Al4As3GaP2 (R3m) by GW (G0W0@HSE06) → theoretical bandgap energy 2.08 eV
ordered Sn0.125Si0.875 (P3m1), (0001)-plane biaxial strain: +3.6% by MS-B86bl → V/N 23.3 Å3/atom
Ga2Sb2TeS3Se2 (P1) by WC (remark: doubtful) → average electron effective mass 0.33 m_e
CaGePRu2 (I4mm) by PBEsol → second-order elastic constant C33 168.8 GPa, second-order elastic constant C44 64.48 GPa, free-carrier plasma energy averaged over all directions 3.895 eV, basal-plane Drude plasma energy ħω_p 3.675 eV, Drude plasma energy ħω_p along the c axis 4.300 eV, ⟨ρλ⟩ (orientational average) 14.72 10⁻¹⁶ Ω m²
SnZnZr6 (Pm-3) by r²SCAN → bulk resistivity at room temperature 70.5 μΩ-cm
RuSi2Zr2 (Immm), +1% [001] uniaxial strain by PBEsol (remark: without LO-TO splitting) → top zone-centre optical mode 448 1/cm
LiCuAl2Se4 (I-4) by PBEsol → Debye temperature from elastic constants 278.0 K
ordered PtS0.5Se1.5 (Cm), under an applied pressure of 2 GPa by HSE06+D3(BJ) → electronic DOS in a window of about ±0.2 eV centered on the Fermi energy 0.114 states/eV per atom
GeSiO4 (Cmmm), -0.8% biaxial strain in the (010) plane by PBEsol → strain energy Es 2.800 meV/atom, ⟨σ∥⟩ (tension positive) -6.436 GPa
Se2Te (C2), -2% [010] uniaxial strain by PET-OMat-S+D3(BJ) (machine-learned potential) (remark: doubtful: it relaxed to a cell whose proportions differ from the given one's by over 8%) → lowest optical-branch frequency at the BZ center (negative for an imaginary mode) 72.56 1/cm
Co3NPt (Pm-3m), (001)-plane biaxial strain: -1% by LDA → electronic DOS in a window of about ±0.2 eV centered on the Fermi energy 1.056 states/eV per atom, spin polarization ratio near the Fermi energy -66.70 %, maximum local spin moment 1.478 μB
IrW7 (C2/m) by HSE06 → V/N 15.6 Å3/atom
gallium sesquioxide (Pbcn) by PBEsol → calculated density 6.593 g cm⁻³, mean nearest-neighbour (NN) spacing 1.942 angstrom, length of lattice vector a 7.355 angstrom, lattice constant b 5.013 angstrom, lattice constant c 5.122 angstrom, average bond length from Ga to its 6 closest atoms 2.011 angstrom [experimental value: Ga2O3 (α, R-3c): density 6.44 g/cm³ (X-ray density)]
Co3Ni2 (I4/mmm) by r²SCAN (remark: without LO-TO splitting) → top zone-centre optical mode 246 1/cm
HfO5W (Amm2) by HSE06 → theoretical smallest valence-to-conduction band gap at the same k-point 1.373 eV
Zn2ScPd2 (C2/m) by LDA → V/N 14.6 Å3/atom
α-ThSi2-type lanthanum digermanide (I41/amd), +0.5% [001] uniaxial strain by HSE06 → electronic DOS in a window of about ±0.2 eV centered on the Fermi energy 0.282 states/eV per atom
CdHg4SSeTe3 (Cm) by Stillinger-Weber (force field) → bulk elastic modulus 48 GPa
niobium(II) sulfide (P-6m2) by N12-SX → electronic DOS in a window of about ±0.2 eV centered on the Fermi energy 0.491 states/eV per atom, average electron speed at the Fermi level 7.695 10⁵ m/s
Bi6CaIn3Sr2 (C2/m), +1.5% shear, axes [001] and [010] by PET-OMat-S (machine-learned potential) → strain energy Es 0.269 meV/atom, tangential stress 0.178 GPa
Sn2Si2CGe3 (Amm2) by mBEEF (remark: doubtful: it includes the strain energy of another functional's geometry) → formation energy referenced to the Amm2 phases of Si4CGe3 and Sn4CGe3 9.962 meV/atom
ordered Hf0.5Ti1.5P (I4mm) by MACE-MPA-0 (machine-learned potential) → V/N 15.3 Å3/atom
AlB4N5 (R3m) by PBEsol → average electron effective mass 0.50 m_e
CuGaSeTe (Cc) by LDA (remark: doubtful: the gap is so narrow that the bands may be inverted) → directional harmonic mean hole mass ⟨1/mh*⟩⁻¹ 0.095 m_e